{"formula": "AgMg₂GaTe₄", "sg": "#121", "xc": "a learned potential, quasi-harmonic to first order, on a structure that the potential relaxed and DFT didn't", "MLIP-predicted c-axis CTE at 300 K [10⁻⁶/K]": -0.4}